Calculated properties

Calculations on O substituting for C (site 1 of 2) in Ta6C2N (space group P312) (1 in 6) with DFT-PBEsol yield an average DOS within approximately ±0.4 eV of the Fermi level of 0.327 states/eV per atom.
With DFT-PBE, we obtain for Mo substituting for Ta (site 3 of 3) in Ta5NbC6 (space group Pmmm) (20% Mo) an average DOS within approximately ±0.4 eV of the Fermi level of 0.382 states/eV per atom.
With DFT (LDA), we obtain for a neutral Co self-interstitial in tetragonal CoNi2S4 (space group I4_1/amd) (calculated in a cell of 28 atoms) an average DOS within approximately ±0.4 eV of the Fermi level of 0.523 states/eV per atom.
With LAK, we obtain for bcc iron an average DOS within approximately ±0.4 eV of the Fermi level of 0.720 states/eV per atom, a spin polarisation in the vicinity of the Fermi level of -68.41 % and a maximum atom-resolved spin moment of 2.901 Bohr magnetons. As measured, it has an ordered moment of 2.2 μB (bcc, for Fe, 0 K, neutron diffraction).
Calculations on Ga substituting for Si (next to 4 Ge, 3 Nb, 1 Si and 2 W) in NbWGeSi3 (space group Pm) (1 in 12) with DFT-PBE yield an average DOS within approximately ±0.4 eV of the Fermi level of 0.281 states/eV per atom.
With DFT-PBEsol, we obtain for a substitutional Al impurity at the Co site in rhombohedral CoNiGe2Si2 (space group R3m) (on 1 of 4 sublattice sites) an average DOS within approximately ±0.4 eV of the Fermi level of 0.344 states/eV per atom.
Calculations on a neutral Sb self-interstitial in tetragonal Rb4FeSbCl12 (space group P4/mmm) (calculated in a cell of 36 atoms) with DFT-PBEsol yield an average DOS within approximately ±0.4 eV of the Fermi level of 0.168 states/eV per atom, a spin polarisation in the vicinity of the Fermi level of 12.48 %, a total magnetic moment per cell of 9.534 Bohr magnetons and a maximum atom-resolved spin moment of 3.861 Bohr magnetons.
Calculations on a neutral N vacancy defect (site 2 of 3) in orthorhombic Hf3Zr2N5 (space group Immm) (calculated in a cell of 30 atoms) with DFT-PBEsol yield an average DOS within approximately ±0.4 eV of the Fermi level of 0.305 states/eV per atom.
Calculations on neutral C at an interstitial site in L12 Pt3Cd (calculated in a cell of 32 atoms) with AM05 yield an average DOS within approximately ±0.4 eV of the Fermi level of 0.773 states/eV per atom.
With WC, we obtain for a substitutional Te impurity at the Se site in cubic cobalt diselenide (12.5% Te doping) an average DOS within approximately ±0.4 eV of the Fermi level of 0.692 states/eV per atom, a spin polarisation in the vicinity of the Fermi level of 2.98 %, a total magnetic moment per cell of 1.642 Bohr magnetons and a maximum atom-resolved spin moment of 0.572 Bohr magnetons.
With DFT-PBE, we obtain for a neutral Zr vacancy defect in trigonal ZrTiN2 (space group P3m1) (calculated in a cell of 36 atoms) an average DOS within approximately ±0.4 eV of the Fermi level of 0.325 states/eV per atom.
Calculations on tetragonal Mg2HgZnO4 (space group P4/mmm) with DFT-PBEsol yield an average DOS within approximately ±0.4 eV of the Fermi level of 0.085 states/eV per atom.
Calculations on Te substituting for As in Hg2AsI (space group R3m) (1 in 7) with DFT-PBEsol yield an average DOS within approximately ±0.4 eV of the Fermi level of 0.153 states/eV per atom.
Calculations on a substitutional Sn impurity at the Ta site (site 2 of 2) in monoclinic Ta2Nb4C3 (space group Cm) (on 1 of 6 sublattice sites) with r2SCAN+SOC yield an average DOS within approximately ±0.4 eV of the Fermi level of 0.328 states/eV per atom.
With DFT-PBEsol, we obtain for a substitutional Pb impurity at the Ge site (site 1 of 2) in monoclinic PtPd3Ge2Si2 (space group Pm) (12.5% Pb doping) an average DOS within approximately ±0.4 eV of the Fermi level of 0.270 states/eV per atom.
With DFT-PBE, we obtain for Ti3NbCo8 (space group P-4m2) an average DOS within approximately ±0.4 eV of the Fermi level of 1.437 states/eV per atom.
With DFT-r2SCAN, we obtain for hexagonal TaNb4N5 (space group P-6m2) an average DOS within approximately ±0.4 eV of the Fermi level of 0.089 states/eV per atom.
Calculations on a neutral Ta vacancy defect in trigonal TaSi3C4 (space group P3m1) (calculated in a cell of 32 atoms) with MS2 (remark: doubtful) yield an average DOS within approximately ±0.4 eV of the Fermi level of 0.155 states/eV per atom.
With DFT-PBE, we obtain for a substitutional Sc impurity at the Ti site in orthorhombic Ti2CoNiSi8 (space group Cmmm) (on 1 of 4 sublattice sites) an average DOS within approximately ±0.4 eV of the Fermi level of 0.385 states/eV per atom.
With DFT-PBEsol, we obtain for a neutral Li interstitial in Li (space group Im-3m) (54-atom cell) an average DOS within approximately ±0.4 eV of the Fermi level of 0.475 states/eV per atom.
Calculations on a substitutional Nb impurity at the Ti site in tetragonal TiTaC2 (space group P4/mmm) (on 1 of 8 sublattice sites) with DFT-r2SCAN yield an average DOS within approximately ±0.4 eV of the Fermi level of 0.283 states/eV per atom.
Calculations on Pb substituting for Pt in PtCu3 (space group Pm-3m) (12.5% Pb) with DFT (LDA) yield an average DOS within approximately ±0.4 eV of the Fermi level of 0.294 states/eV per atom.
With DFT-PBE, we obtain for a neutral Nb-on-Ta antisite (site 2 of 2) in rhombohedral TiTa2NbC4 (space group R3m) (calculated in a cell of 32 atoms) an average DOS within approximately ±0.4 eV of the Fermi level of 0.331 states/eV per atom.
Calculations on monoclinic InGaSb2 (space group Cm) with DFT-PBE yield an average DOS within approximately ±0.4 eV of the Fermi level of 0.382 states/eV per atom.